r2SCAN+rVV10 predicts that a neutral Hg vacancy in Ag2HgSiSe4 in I-42m (Hg-rich) (remark: ends as Ag on Hg's site beside a vacancy of Ag) has a formation energy of 0.76 eV. HSE06 + SOC predicts that ordered CaTe0.8S0.2 in #71 has a undoped conductivity over relaxation time (a, 900 K) of 2.9e-05 ×10¹⁸ per Ω m s, a undoped conductivity over relaxation time (b, 900 K) of 2.3e-05 ×10¹⁸ per Ω m s and a undoped conductivity over relaxation time (c, 900 K) of 1.5e-05 ×10¹⁸ per Ω m s. r2SCAN with HSE06 band edges predicts that the point defect Mg_Ga in Al1 Ga1 O3 in #155 (in the growth regime where the defect forms most readily) (remark: further charges may be stable) has a formation energy with Fermi level in mid gap of 0.37 eV. HSE06 predicts that Cr2 Hf1 O8 Rb1 in #12 has a computed band gap of 0.35 eV. r2SCAN+rVV10 gives Bi5 Pd2 Sr4 in #10 a daylight through a 10 nm film of 35 %. r2SCAN predicts that NiPt2Zn4 in R-3m has a field gradient Vzz (Pt) of 4.10 ×10²¹ V/m² and a field gradient's asymmetry (Pt) of 0.00. r2SCAN predicts that an amorphous Ti0.8Ba0.2O1.8/GaN gate stack (remark: a learned potential made the glass) has an insulator density of 3.623 g/cm³ and an insulator's optical permittivity of 3.940. HSE06 predicts that antiperovskite Sm3AlC has a undoped Seebeck coefficient with scattering by density of states (300 K) of 13 μV/K, a undoped Seebeck coefficient with scattering by density of states (600 K) of -18 μV/K and a undoped Seebeck coefficient with scattering by density of states (900 K) of -40 μV/K.